Calculations on substitutional C on the Sb site in KCdSb (space group P4/nmm) with r2SCAN+rVV10 with HSE06 band edges yield a no. of unpaired e⁻ (charge 0) of 1 and a no. of unpaired e⁻ (charge -1) of 0.00.

Calculations on Zn on Dy's site in Dy2ZnS4 (space group Pnma) (site 4a at 0 0 0) with r2SCAN with HSE06 band edges yield a number of unpaired spins in the +3 charge state (4f electrons not counted) of 0.00, a number of unpaired spins in the 0 charge state (4f electrons not counted) of 1 and a number of unpaired spins in the -1 charge state (4f electrons not counted) of 0.00.

Calculations on a Ba monovacancy in Ba2MgGa2P4 (space group C2/m) (at the defect's most favorable μ limit) with r2SCAN with HSE06 band edges (remark: further charges may be stable) yield a ΔEf(q = +2) with the Fermi energy at the VBM of -0.62 eV, a ΔEf(q = 0) with the Fermi energy at the VBM of 0.36 eV and a ΔEf(q = -2) with the Fermi energy at the VBM of 1.90 eV.

With r2SCAN with HSE06 band edges, we obtain for an O monovacancy in WSb2O6 (space group P-1) (Wyckoff position 2i (0.31, 0.12, 0.44), at the chemical potential limit that most favours the defect) (remark: further charges may be stable) a ΔEf(q = +2) with the Fermi energy at the VBM of -2.58 eV, a ΔEf(q = +1) with the Fermi energy at the VBM of -0.49 eV and a ΔEf(q = 0) with the Fermi energy at the VBM of 1.38 eV.

Calculations on a (100)-oriented surface of ThBi2 (space group P4/nmm) (terminated by half a plane of ThBi2 over ThBi2) with r2SCAN+rVV10 yield a mean of the two principal surface stresses (tension positive) of 1.0 N/m.

Calculations on a neutral Na monovacancy in Na2Th(PO4)2 (space group C2/c) (at (0.11, 0.19, 0.46), Wyckoff 8f, μ_Na at the Na-rich limit) with r2SCAN yield an E_f of 5.00 eV.

Calculations on substitutional N on the Te site in Rb2TbScTe4 (space group P2/m) (lattice site 2m, (x, y, z) = (0.24, 0, 0.7), growth environment most conducive to this defect) with r2SCAN+rVV10 with HSE06 band edges yield a ΔEf(q = +1) with the Fermi energy at the VBM of 3.34 eV, a ΔEf(q = 0) with the Fermi energy at the VBM of 2.72 eV and a ΔEf(q = -1) with the Fermi energy at the VBM of 2.76 eV.

Calculations on O vacancy in Bi3NbO7 (space group P-1) (site 2i at 0.28 0.04 0.43) with r2SCAN with HSE06 band edges (remark: further charges may be stable; By its imaginary polar vibration the perfect crystal would distort at 0 K, and these numbers are for the undistorted form) yield a zero-phonon energy for hole capture at a centre of charge 0 of 2.48 eV, a relaxation energy for hole capture in charge state 0 of 0.57 eV, an average vibrational quantum for hole capture by a center of charge 0 of 48 meV, a classical hole capture barrier (q = 0) of 1.59 eV, a photoluminescence peak energy for radiative recombination of a valence-band hole with the defect in charge state 0 of 1.91 eV and an emission FWHM at 300 K for hole capture in charge state 0 of 0.46 eV.